Calculated properties

We ran r2SCAN on trigonal ScZr2N3 (space group P-3m1) and found that its reflectance at a wavelength of 450 nm is 12 %, its reflectance at a wavelength of 550 nm is 82 %, its reflectance at a wavelength of 633 nm is 88 % and its reflectance at a wavelength of 650 nm is 88 %.
We ran r2SCAN on orthorhombic BaNiCuAl5 (space group Imm2) and found that its reflectance at a wavelength of 450 nm is 57 %, its reflectance at a wavelength of 550 nm is 56 %, its reflectance at a wavelength of 633 nm is 55 % and its reflectance at a wavelength of 650 nm is 54 %.